Simulation summary

[a mean-field microkinetic model on optB88-vdW//rev-vdW-DF2 (worse than guessing on published processes)] three-step thermal ALD of Mo on the Mo(110) surface with sequential Mo(C6H6)2, CH3CH2I and H2 exposures, doses: 10 Pa for 2 s then 100 Pa for 10 s then 100 Pa for 10 s, with 5 s purges (remark: this model missed its lab check; the model has no sink for the precursor's carbon, so any that stays limits growth; self-limited growth, with solid MoC favoured): net GPC (Mo, 100 °C) = 16 atoms/nm²
[a mean-field microkinetic model on rev-vdW-DF2 (worse than guessing on published processes)] thermal ALD of MoSi2 by sequential Mo(CO)6 and then SiH2I2 exposures on Mo/Si-terminated tetragonal-phase MoSi2(110), doses: 10 Pa for 2 s then 100 Pa for 10 s, with 5 s purges (remark: this model missed its lab check; growth from the precursor alone may be false; the model has no sink for the precursor's carbon, so any that stays limits growth; some by-products' volatility is assumed; by-products leave only because the model's crowding weakens their binding; unlimited, CVD-like growth from an endless supply of gas, with solid C favoured; not yet steady): net GPC (Mo, 300 °C) = 3.8 atoms/nm², net GPC (Si, 300 °C) = 7.7 atoms/nm²